Relaxed structures from a DFT study of the reaction O-AlMeCl* + H → O-AlCl* + CH4 (ligand's removal by a hydrogen atom; following O-H* + AlMe2Cl → O-AlMeCl* + CH4; the grafted Al is bonded to one O and one OH of the surface) on α-cristobalite SiO2(101) with 4.9 single silanols per nm²

They can include metastable forms, forms that only their symmetry keeps from distorting, and reference structures, such as a clean host or a free molecule. Many lattices were held, and may come from another functional. Learned potentials proposed many of the starting structures, and made any amorphous part.

A slab (1 Al, 1 C, 1 Cl, 19 H, 64 O and 32 Si atoms, net moment 1 μB), relaxed in r2SCAN+rVV10 with the first 40 atoms held:
118
Lattice="12.8567 0 0 -2.0524 12.6918 0 0 0 25" pbc="T T F"
H 7.08 2.814 6
H 3.353 5.987 6
H -0.375 9.16 6
H 8.755 12.333 6
H 1.73 0.184 6.474
H 10.859 3.357 6.474
H 7.132 6.53 6.474
H 3.405 9.703 6.474
O 5.86 1.102 7.332
O 2.133 4.275 7.332
O 11.262 7.448 7.332
O 7.535 10.621 7.332
Si 6.589 2.542 7.355
Si 2.862 5.715 7.355
Si -0.866 8.888 7.355
Si 8.264 12.061 7.355
Si 2.254 0.295 7.843
O 9.267 0.518 7.774
Si 11.383 3.467 7.843
O 5.539 3.691 7.774
Si 7.656 6.64 7.843
O 1.812 6.864 7.774
Si 3.929 9.813 7.843
O 10.941 10.037 7.774
O 0 2.816 7.898
O 9.129 5.989 7.898
O 5.402 9.162 7.898
O 1.675 12.335 7.898
Si 5.232 0.017 8.345
O 2.383 1.84 8.29
Si 1.505 3.19 8.345
O 11.512 5.013 8.29
Si 10.634 6.363 8.345
O 7.785 8.186 8.29
Si 6.907 9.536 8.345
O 4.058 11.358 8.29
O 7.806 2.577 8.414
O 4.078 5.75 8.414
O 0.351 8.923 8.414
O 9.481 12.096 8.414
Si 9.106 1.718 8.857
O 10.407 2.674 8.868
Si 5.378 4.895 8.857
O 6.683 5.848 8.865
Si 1.65 8.064 8.85
O 2.953 9.02 8.865
Si 10.783 11.236 8.858
O -0.776 12.198 8.863
O 5.214 0.662 9.828
O 1.508 3.845 9.814
O 10.642 7.003 9.825
O 6.959 10.19 9.814
O 1.45 7.464 10.335
O 8.911 1.148 10.363
O 5.189 4.358 10.371
O 10.616 10.654 10.357
O 0.028 2.203 11.238
Si 0.814 3.621 11.249
O 5.447 8.524 11.172
Si 6.252 9.927 11.227
Si 4.517 0.454 11.27
O 9.185 5.347 11.253
Si 9.962 6.771 11.265
O 1.654 11.749 11.267
O 5.217 11.138 11.52
O 3.563 1.7 11.63
O -0.204 4.837 11.562
O 8.939 7.983 11.584
Si 9.37 1.357 11.907
Si 5.637 4.583 11.915
Si 1.905 7.721 11.868
Si 11.061 10.886 11.903
O 3.383 7.123 12.135
O 10.843 0.774 12.181
O 7.103 3.971 12.182
O 2.029 9.292 12.183
O -0.337 10.285 12.224
O -1.698 12.462 12.24
O 9.442 2.918 12.298
O 5.764 6.152 12.3
Si 4.923 7.526 12.347
O 5.72 0.439 12.371
Si 12.399 1.154 12.387
O 1.972 3.671 12.37
Si 8.656 4.325 12.406
O 11.116 6.813 12.399
O 7.375 9.957 12.389
Si 1.222 10.68 12.43
Si 4.981 12.261 12.646
Si -0.416 5.943 12.732
Si 8.713 9.103 12.738
O 8.316 0.518 12.835
Si 3.293 2.827 12.775
O 0.856 6.939 12.823
O 9.97 10.113 12.823
O 4.57 3.82 12.856
O -0.195 1.833 13.843
O 5.155 8.327 13.764
O 1.628 11.283 13.846
O 8.913 5.018 13.857
H 4.935 10.451 14.042
O 4.581 11.366 14.028
O -0.763 5.206 14.142
H 0.72 1.798 14.167
O 2.879 2.174 14.193
H 9.823 4.973 14.187
H 6.03 8.205 14.164
O 8.354 8.382 14.153
H -0.341 4.359 14.328
H 8.742 7.516 14.33
H 3.535 1.675 14.717
Al 2.897 11.387 15.019
Cl 5.064 0.692 15.82
H 3.161 8.952 15.788
C 3.117 9.932 16.275
H 4.022 10.039 16.883
H 2.274 9.902 16.974
H 3.251 8.137 18.741

A slab (1 Al, 1 C, 1 Cl, 19 H, 64 O and 32 Si atoms, net moment 1 μB), relaxed in r2SCAN+rVV10 with the first 40 atoms held:
118
Lattice="12.8567 0 0 -2.0524 12.6918 0 0 0 25" pbc="T T F"
H 7.08 2.814 6
H 3.353 5.987 6
H -0.375 9.16 6
H 8.755 12.333 6
H 1.73 0.184 6.474
H 10.859 3.357 6.474
H 7.132 6.53 6.474
H 3.405 9.703 6.474
O 5.86 1.102 7.332
O 2.133 4.275 7.332
O 11.262 7.448 7.332
O 7.535 10.621 7.332
Si 6.589 2.542 7.355
Si 2.862 5.715 7.355
Si -0.866 8.888 7.355
Si 8.264 12.061 7.355
Si 2.254 0.295 7.843
O 9.267 0.518 7.774
Si 11.383 3.467 7.843
O 5.539 3.691 7.774
Si 7.656 6.64 7.843
O 1.812 6.864 7.774
Si 3.929 9.813 7.843
O 10.941 10.037 7.774
O 0 2.816 7.898
O 9.129 5.989 7.898
O 5.402 9.162 7.898
O 1.675 12.335 7.898
Si 5.232 0.017 8.345
O 2.383 1.84 8.29
Si 1.505 3.19 8.345
O 11.512 5.013 8.29
Si 10.634 6.363 8.345
O 7.785 8.186 8.29
Si 6.907 9.536 8.345
O 4.058 11.358 8.29
O 7.806 2.577 8.414
O 4.078 5.75 8.414
O 0.351 8.923 8.414
O 9.481 12.096 8.414
Si 1.65 8.064 8.849
Si 9.106 1.718 8.857
O 10.407 2.675 8.867
Si 5.379 4.895 8.857
O 6.683 5.849 8.864
O 2.954 9.021 8.865
Si 10.783 11.236 8.857
O -0.776 12.197 8.863
O 5.217 0.665 9.826
O 1.504 3.843 9.816
O 10.642 7.004 9.824
O 6.962 10.196 9.81
O 1.453 7.466 10.335
O 8.912 1.144 10.361
O 5.192 4.36 10.373
O 10.614 10.645 10.352
O 0.021 2.209 11.247
O 5.459 8.522 11.163
Si 6.256 9.93 11.223
Si 4.518 0.459 11.266
Si 0.813 3.625 11.253
O 9.188 5.347 11.255
Si 9.963 6.772 11.265
O 1.653 11.755 11.26
O 5.216 11.136 11.519
O 3.565 1.706 11.624
O -0.197 4.847 11.569
O 8.938 7.982 11.585
Si 9.373 1.353 11.905
Si 5.642 4.583 11.917
Si 1.913 7.729 11.866
Si 11.063 10.881 11.896
O 3.392 7.132 12.133
O 10.843 0.765 12.179
O 7.108 3.97 12.182
O 2.038 9.301 12.174
O -0.334 10.281 12.215
O -1.695 12.459 12.22
O 9.447 2.914 12.293
O 5.77 6.153 12.304
Si 4.934 7.53 12.343
O 5.72 0.44 12.369
Si 12.4 1.147 12.387
O 1.975 3.672 12.372
Si 8.662 4.321 12.406
O 11.118 6.82 12.397
O 7.38 9.964 12.383
Si 1.223 10.683 12.421
Si 4.98 12.262 12.642
Si -0.41 5.958 12.734
Si 8.714 9.106 12.735
O 8.316 0.517 12.832
Si 3.296 2.828 12.775
O 0.864 6.954 12.824
O 9.975 10.11 12.822
O 4.574 3.82 12.858
O 5.178 8.341 13.752
O 1.624 11.288 13.839
O -0.194 1.803 13.85
O 8.922 5.01 13.858
H 4.937 10.455 14.038
O 4.581 11.368 14.023
H 6.055 8.216 14.15
H 0.723 1.781 14.167
O 2.883 2.166 14.189
H 9.834 4.964 14.185
O -0.764 5.238 14.15
O 8.347 8.389 14.151
H 8.748 7.532 14.339
H -0.273 4.446 14.397
H 3.539 1.671 14.715
Al 2.895 11.376 15.011
H 3.455 6.586 15.103
H 3.186 8.93 15.7
Cl 5.055 0.67 15.839
C 3.134 9.891 16.226
H 4.046 9.986 16.826
H 2.298 9.824 16.929

A slab (1 Al, 1 C, 1 Cl, 19 H, 64 O and 32 Si atoms, net moment 1 μB), relaxed in r2SCAN+rVV10 with the first 40 atoms held:
118
Lattice="12.8567 0 0 -2.0524 12.6918 0 0 0 25" pbc="T T F"
H 7.08 2.814 6
H 3.353 5.987 6
H -0.375 9.16 6
H 8.755 12.333 6
H 1.73 0.184 6.474
H 10.859 3.357 6.474
H 7.132 6.53 6.474
H 3.405 9.703 6.474
O 5.86 1.102 7.332
O 2.133 4.275 7.332
O 11.262 7.448 7.332
O 7.535 10.621 7.332
Si 6.589 2.542 7.355
Si 2.862 5.715 7.355
Si -0.866 8.888 7.355
Si 8.264 12.061 7.355
Si 2.254 0.295 7.843
O 9.267 0.518 7.774
Si 11.383 3.467 7.843
O 5.539 3.691 7.774
Si 7.656 6.64 7.843
O 1.812 6.864 7.774
Si 3.929 9.813 7.843
O 10.941 10.037 7.774
O 0 2.816 7.898
O 9.129 5.989 7.898
O 5.402 9.162 7.898
O 1.675 12.335 7.898
Si 5.232 0.017 8.345
O 2.383 1.84 8.29
Si 1.505 3.19 8.345
O 11.512 5.013 8.29
Si 10.634 6.363 8.345
O 7.785 8.186 8.29
Si 6.907 9.536 8.345
O 4.058 11.358 8.29
O 7.806 2.577 8.414
O 4.078 5.75 8.414
O 0.351 8.923 8.414
O 9.481 12.096 8.414
Si 1.65 8.064 8.849
Si 9.106 1.718 8.857
O 10.408 2.674 8.868
Si 5.379 4.895 8.858
O 6.683 5.848 8.865
O 2.953 9.021 8.865
Si 10.783 11.236 8.856
O -0.776 12.197 8.863
O 5.216 0.663 9.828
O 1.505 3.841 9.818
O 10.642 7.002 9.826
O 6.962 10.191 9.813
O 1.449 7.463 10.332
O 8.912 1.145 10.362
O 5.191 4.361 10.373
O 10.612 10.649 10.352
O 0.03 2.202 11.248
O 5.45 8.524 11.168
Si 6.255 9.928 11.226
Si 4.519 0.454 11.27
Si 0.816 3.62 11.255
O 9.183 5.346 11.252
Si 9.96 6.77 11.265
O 1.653 11.751 11.261
O 5.22 11.139 11.516
O 3.567 1.701 11.633
O -0.2 4.836 11.573
O 8.937 7.981 11.585
Si 9.373 1.354 11.905
Si 5.641 4.586 11.916
Si 1.909 7.721 11.863
Si 11.06 10.88 11.897
O 3.387 7.121 12.122
O 10.845 0.767 12.178
O 7.104 3.97 12.184
O 2.037 9.294 12.176
O -0.337 10.274 12.209
O -1.694 12.455 12.232
O 9.446 2.915 12.294
O 5.767 6.155 12.306
Si 4.924 7.528 12.345
O 5.719 0.433 12.375
Si 12.401 1.145 12.39
O 1.975 3.669 12.377
Si 8.659 4.321 12.406
O 11.113 6.811 12.4
O 7.376 9.958 12.388
Si 1.22 10.674 12.416
Si 4.984 12.259 12.646
Si -0.414 5.95 12.735
Si 8.712 9.102 12.738
O 8.317 0.52 12.833
Si 3.298 2.828 12.779
O 0.855 6.949 12.817
O 9.972 10.109 12.822
O 4.571 3.825 12.858
O 5.153 8.337 13.758
O 1.615 11.282 13.838
O -0.198 1.808 13.852
O 8.918 5.011 13.858
H 4.943 10.44 14.022
O 4.592 11.357 14.027
H 0.717 1.78 14.176
O 2.892 2.174 14.199
H 9.828 4.961 14.189
O -0.76 5.23 14.154
H 6.017 8.198 14.174
O 8.355 8.384 14.154
H 8.755 7.526 14.34
H -0.282 4.427 14.387
H 3.548 1.673 14.72
H 2.935 5.707 14.741
Al 2.88 11.358 15.02
H 2.793 7.414 15.223
C 2.686 6.383 15.56
Cl 5.067 0.659 15.851
H 1.656 6.212 15.872
H 3.358 6.203 16.399

A slab (1 Al, 1 Cl, 15 H, 64 O and 32 Si atoms, net moment 1 μB), relaxed in r2SCAN+rVV10 with the first 40 atoms held:
113
Lattice="12.8567 0 0 -2.0524 12.6918 0 0 0 25" pbc="T T F"
H 7.08 2.814 6
H 3.353 5.987 6
H -0.375 9.16 6
H 8.755 12.333 6
H 1.73 0.184 6.474
H 10.859 3.357 6.474
H 7.132 6.53 6.474
H 3.405 9.703 6.474
O 5.86 1.102 7.332
O 2.133 4.275 7.332
O 11.262 7.448 7.332
O 7.535 10.621 7.332
Si 6.589 2.542 7.355
Si 2.862 5.715 7.355
Si -0.866 8.888 7.355
Si 8.264 12.061 7.355
Si 2.254 0.295 7.843
O 9.267 0.518 7.774
Si 11.383 3.467 7.843
O 5.539 3.691 7.774
Si 7.656 6.64 7.843
O 1.812 6.864 7.774
Si 3.929 9.813 7.843
O 10.941 10.037 7.774
O 0 2.816 7.898
O 9.129 5.989 7.898
O 5.402 9.162 7.898
O 1.675 12.335 7.898
Si 5.232 0.017 8.345
O 2.383 1.84 8.29
Si 1.505 3.19 8.345
O 11.512 5.013 8.29
Si 10.634 6.363 8.345
O 7.785 8.186 8.29
Si 6.907 9.536 8.345
O 4.058 11.358 8.29
O 7.806 2.577 8.414
O 4.078 5.75 8.414
O 0.351 8.923 8.414
O 9.481 12.096 8.414
Si 9.107 1.719 8.855
O 10.408 2.675 8.867
Si 5.379 4.895 8.854
O 6.682 5.849 8.864
Si 1.649 8.063 8.852
O 2.952 9.02 8.864
Si 10.782 11.236 8.856
O -0.776 12.197 8.863
O 5.221 0.675 9.819
O 1.518 3.832 9.823
O 10.652 7.008 9.821
O 6.933 10.188 9.82
O 1.452 7.459 10.335
O 8.92 1.146 10.36
O 5.197 4.339 10.361
O 10.606 10.654 10.353
O 0.055 2.179 11.245
O 9.208 5.337 11.237
O 5.468 8.507 11.203
O 1.708 11.717 11.244
Si 4.532 0.442 11.258
Si 0.837 3.599 11.262
Si 9.98 6.764 11.262
Si 6.262 9.914 11.254
O 3.551 1.662 11.637
O -0.184 4.809 11.584
O 8.953 7.967 11.592
O 5.225 11.115 11.595
Si 9.402 1.357 11.895
Si 5.666 4.558 11.898
Si 1.928 7.698 11.866
Si 11.081 10.866 11.892
O 3.403 7.085 12.11
O 10.866 0.751 12.164
O 7.134 3.944 12.153
O 2.058 9.267 12.189
O -0.311 10.257 12.162
O 9.49 2.917 12.283
O 5.789 6.122 12.288
O -1.67 12.437 12.251
O 5.742 0.467 12.352
Si 12.421 1.127 12.388
O 1.992 3.637 12.394
Si 8.684 4.313 12.388
O 11.138 6.8 12.391
Si 4.938 7.492 12.363
O 7.409 9.951 12.39
Si 1.244 10.651 12.4
Si -0.398 5.932 12.738
Si 8.738 9.089 12.745
Si 5.001 12.291 12.663
O 8.344 0.538 12.834
Si 3.322 2.8 12.778
O 4.605 3.782 12.839
O 0.88 6.918 12.823
O 10.006 10.088 12.824
O -0.193 1.803 13.848
O 8.929 5.007 13.841
O 5.141 8.242 13.798
O 1.599 11.277 13.821
O 4.55 11.551 14.11
H 0.713 1.759 14.191
O 2.959 2.152 14.219
H 9.838 4.961 14.175
O -0.76 5.215 14.155
H 6.005 8.128 14.218
O 8.389 8.377 14.165
H 4.942 10.685 14.331
H -0.31 4.392 14.375
H 8.789 7.521 14.352
H 3.594 1.563 14.664
Al 2.789 11.725 14.988
Cl 3.162 10.245 16.466

A slab (1 Al, 1 Cl, 15 H, 64 O and 32 Si atoms, net moment 1 μB), relaxed in r2SCAN+rVV10 with the first 40 atoms held:
113
Lattice="12.8567 0 0 -2.0524 12.6918 0 0 0 25" pbc="T T F"
H 7.08 2.814 6
H 3.353 5.987 6
H -0.375 9.16 6
H 8.755 12.333 6
H 1.73 0.184 6.474
H 10.859 3.357 6.474
H 7.132 6.53 6.474
H 3.405 9.703 6.474
O 5.86 1.102 7.332
O 2.133 4.275 7.332
O 11.262 7.448 7.332
O 7.535 10.621 7.332
Si 6.589 2.542 7.355
Si 2.862 5.715 7.355
Si -0.866 8.888 7.355
Si 8.264 12.061 7.355
Si 2.254 0.295 7.843
O 9.267 0.518 7.774
Si 11.383 3.467 7.843
O 5.539 3.691 7.774
Si 7.656 6.64 7.843
O 1.812 6.864 7.774
Si 3.929 9.813 7.843
O 10.941 10.037 7.774
O 0 2.816 7.898
O 9.129 5.989 7.898
O 5.402 9.162 7.898
O 1.675 12.335 7.898
Si 5.232 0.017 8.345
O 2.383 1.84 8.29
Si 1.505 3.19 8.345
O 11.512 5.013 8.29
Si 10.634 6.363 8.345
O 7.785 8.186 8.29
Si 6.907 9.536 8.345
O 4.058 11.358 8.29
O 7.806 2.577 8.414
O 4.078 5.75 8.414
O 0.351 8.923 8.414
O 9.481 12.096 8.414
Si 1.65 8.064 8.85
Si 9.106 1.718 8.857
O 10.407 2.674 8.867
Si 5.379 4.895 8.857
O 6.682 5.849 8.865
O 2.954 9.021 8.865
Si 10.783 11.236 8.857
O -0.776 12.197 8.864
O 5.217 0.661 9.829
O 1.507 3.841 9.817
O 10.643 7.004 9.825
O 6.958 10.19 9.814
O 1.452 7.464 10.335
O 8.913 1.145 10.363
O 5.19 4.357 10.371
O 10.613 10.651 10.354
O 0.03 2.202 11.246
O 5.449 8.523 11.175
Si 6.253 9.927 11.228
Si 4.521 0.453 11.271
Si 0.818 3.619 11.253
O 9.188 5.346 11.254
Si 9.963 6.771 11.265
O 1.657 11.748 11.265
O 5.218 11.138 11.522
O 3.566 1.698 11.631
O -0.197 4.837 11.569
O 8.939 7.981 11.586
Si 9.374 1.354 11.905
Si 5.642 4.582 11.913
Si 1.91 7.72 11.867
Si 11.061 10.881 11.899
O 3.387 7.12 12.134
O 10.846 0.767 12.179
O 7.107 3.968 12.179
O 2.035 9.292 12.181
O -0.336 10.276 12.211
O -1.693 12.456 12.234
O 9.449 2.916 12.294
O 5.768 6.151 12.301
Si 4.926 7.524 12.35
O 5.721 0.435 12.377
Si 12.402 1.147 12.39
O 1.978 3.667 12.374
Si 8.661 4.321 12.405
O 11.118 6.813 12.398
O 7.377 9.958 12.388
Si 1.221 10.674 12.421
Si -0.413 5.947 12.735
Si 8.713 9.102 12.738
Si 4.984 12.26 12.651
O 8.318 0.521 12.835
Si 3.299 2.825 12.777
O 0.86 6.943 12.823
O 9.973 10.109 12.823
O 4.575 3.819 12.856
O -0.195 1.813 13.85
O 5.157 8.321 13.768
O 1.616 11.284 13.842
O 8.916 5.011 13.858
H 4.947 10.447 14.036
O 4.592 11.361 14.035
O -0.765 5.221 14.148
H 0.72 1.78 14.174
O 2.892 2.171 14.197
H 9.825 4.964 14.189
H 6.033 8.2 14.167
O 8.351 8.384 14.153
H 8.752 7.527 14.341
H -0.309 4.4 14.366
H 3.546 1.67 14.72
Al 2.876 11.352 15.031
Cl 5.056 0.653 15.865
